Computed values

HSE06 predicts that V₂Mg₃O₈ (R3̄m) has a computed direct gap Eg^dir of 5.16 eV, a calculated density of 3.53 g/cm^3 and an energy above the lowest-energy combination of other phases of 20 meV per atom. When V2Mg3O8 (Cmce) is measured, the optical gap is 3.85 eV (fundamental absorption boundary, optical absorption). When V2Mg3O8 (orthorhombic, Cmce) is measured, the density is 3.473 g/cm³ (calculated from X-ray cell).
HSE06 predicts that ScCu₂YTeSe₃ (Pm) has a computed direct gap Eg^dir of 1.37 eV, a bandgap calculated with spin–orbit coupling (SOC) of 1.20 eV, a calculated density of 5.40 g/cm^3 and an energy above the lowest-energy combination of other phases of 50 meV per atom.
r²SCAN predicts that RuSi₂O₆ (P4₂/mnm) has a computed direct gap Eg^dir of 0.93 eV.
HSE06 predicts that Li4Ag19GaBr24 (P3m1) has a computed direct gap Eg^dir of 2.23 eV.
HSE06 predicts that GaGe2Si15Te2 (Cmc21) has a computed direct gap Eg^dir of 1.50 eV.
HSE06 gives WTa₂O₈ (Pma2) a computed direct gap Eg^dir of 4.15 eV.
HSE06 gives GdKI₄ (P1̄) a computed direct gap Eg^dir of 3.61 eV.
HSE06 gives LiSi₂BO₆ (C2) a computed direct gap Eg^dir of 8.19 eV.
HSE06 predicts that Ca4Sb2Te (I-42d) has a computed direct gap Eg^dir of 2.08 eV and a bandgap calculated with spin–orbit coupling (SOC) of 1.66 eV.
HSE06 gives MoVAgTeO₈ (P2₁/c) a computed direct gap Eg^dir of 3.19 eV.
HSE06 predicts that Mg₂Pb₃Se₅ (R3̄m) has a computed direct gap Eg^dir of 1.17 eV and a bandgap calculated with spin–orbit coupling (SOC) of 0.51 eV.
HSE06 predicts that ZrIn₄Se₂S₆ (R3m) has a computed direct gap Eg^dir of 1.78 eV.
HSE06 predicts that ZnKP (P6₃/mmc) has a computed direct gap Eg^dir of 1.67 eV.
HSE06 predicts that Ga₂Ti₆O (Fm3̄m) has a computed direct gap Eg^dir of 0.37 eV and a bandgap calculated with spin–orbit coupling (SOC) of 0.31 eV.
HSE06 gives α-hexacelsian (Al₂BaSi₂O₈) a computed direct gap Eg^dir of 6.89 eV.
r2SCANh predicts that HgMgAgTlS₄ (I4̄) has a computed direct gap Eg^dir of 1.13 eV, a calculated density of 5.57 g/cm^3 and an energy above the lowest-energy combination of other phases of 22 meV per atom.